{"compound": "(100) PdNbTa surface", "space_group": "No. 129", "system": "4.9 Å thin film", "method": "SCAN+rVV10", "DOS within ~0.2 eV of E_F [states/eV per atom]": 1.019}
{"compound": "(001) GaAuBa surface", "space_group": "No. 198", "system": "13.8 Å thin film", "method": "DFT (PBEsol)", "DOS within ~0.2 eV of E_F [states/eV per atom]": 0.490}
{"compound": "CuWTi", "system": "(100)-oriented film, ~8 Å thick, indexed on the ordered crystal's axes, outermost Cu replaced by Ag", "method": "DFT (PBEsol)", "DOS within ~0.2 eV of E_F [states/eV per atom]": 0.913, "spin polarisation of the electronic states near the Fermi level [%]": 6.85, "maximum spin magnetic moment on a single atom [Bohr magnetons]": 0.223}
{"compound": "LaN2", "space_group": "Fm-3m", "system": "(110) surface, 8.1 Å film", "method": "MS-PBEl", "DOS within ~0.2 eV of E_F [states/eV per atom]": 0.675}
{"compound": "Cr8V", "space_group": "No. 139", "method": "HSE06 hybrid DFT", "DOS within ~0.2 eV of E_F [states/eV per atom]": 0.390}
{"compound": "VCoGe", "space_group": "Pnma", "system": "(100) surface, 11.9 Å film", "method": "HSE06 hybrid DFT", "DOS within ~0.2 eV of E_F [states/eV per atom]": 0.291}
{"compound": "YPtZnAl2", "space_group": "I4mm", "system": "(100) surface, 12.2 Å film", "method": "r²SCAN+SOC", "DOS within ~0.2 eV of E_F [states/eV per atom]": 0.609}
{"compound": "Pt2NiAg", "space_group": "R-3m", "system": "(11-20) surface, 5.5 Å film", "method": "r2SCAN meta-GGA", "DOS within ~0.2 eV of E_F [states/eV per atom]": 0.592, "spin polarisation of the electronic states near the Fermi level [%]": -47.40, "maximum spin magnetic moment on a single atom [Bohr magnetons]": 1.265}
{"compound": "ZrCu2Zn", "space_group": "Fm-3m", "system": "(110) surface, 4.3 Å film", "method": "MS1", "remark": "doubtful", "DOS within ~0.2 eV of E_F [states/eV per atom]": 0.589}
{"compound": "Sc3CoIn2", "space_group": "P4/mmm", "system": "(110) surface, 9.0 Å film", "method": "DFT-LDA", "DOS within ~0.2 eV of E_F [states/eV per atom]": 0.931, "maximum spin magnetic moment on a single atom [Bohr magnetons]": 0.001}
{"compound": "(100) PdRh2 surface", "space_group": "No. 139", "system": "8.1 Å thin film", "method": "DFT (PBEsol)", "DOS within ~0.2 eV of E_F [states/eV per atom]": 1.872}
{"compound": "Ga4PdIr2Ba", "space_group": "No. 166", "method": "optB88-vdW", "DOS within ~0.2 eV of E_F [states/eV per atom]": 0.352}
{"compound": "(10-10) Zn2Au2MgBa surface", "space_group": "No. 164", "system": "15.6 Å thin film", "method": "r2SCAN meta-GGA", "DOS within ~0.2 eV of E_F [states/eV per atom]": 0.450}
{"compound": "(100) GaNiZr4 surface", "space_group": "No. 97", "system": "6.7 Å thin film", "method": "r²SCAN+rVV10", "DOS within ~0.2 eV of E_F [states/eV per atom]": 0.936}
{"compound": "(100) CaGe3 surface", "space_group": "No. 139", "system": "7.6 Å thin film", "method": "HSE06 hybrid DFT", "DOS within ~0.2 eV of E_F [states/eV per atom]": 0.334}
{"compound": "(11-20) CuSrGe surface", "space_group": "No. 187", "system": "6.2 Å thin film", "method": "r2SCAN meta-GGA", "DOS within ~0.2 eV of E_F [states/eV per atom]": 0.629}